Calculated properties

* Nd4Cu2O7 in C2/m, no. 12, neutral O vacancy (V_{O}): r2SCAN (remark: 4f moments left out) change in net magnetic moment per vacancy 0.00 μ_B
* Ti2GeO6 in Ibam, no. 72: r2SCAN+rVV10 volume 15.8 Å³ per atom